DFT results

When Ba2ZrTiO6 (Fm-3m) (element: O, temperature: 1200, vacancies: 2) is calculated with PET-MAD, by classical dynamics (remark: an upper limit), the base-10 logarithm of the oxygen tracer diffusivity D* (or its upper bound) at 1200 K and 2% vacancies on the O sublattice, by MD using a universal MLIP is -7.49 cm²/s and the log₁₀ of the MD-simulated 1200 K O ionic conductivity σ (O vacancy fraction 2%, universal MLIP, may be an upper limit) is -2.02 S/cm. We ran r2SCAN+rVV10 on ThRu2P2 (I4/mmm) and found that its ρ is 9.86 g/cm3, its energy relative to the most stable decomposition products is 64 meV atom⁻¹, its energy of cohesion is 6.45 eV per atom and its DOS(EF) is 0.52 per eV per atom. We ran r²SCAN on Hf2PdAg2 (I4/mmm) and found that its formation energy from the elements is -0.20 eV per atom. When Ba2Pa6OsIr (Fm-3m, cubic) is calculated with r²SCAN, the formation energy from the elements is 0.44 eV per atom.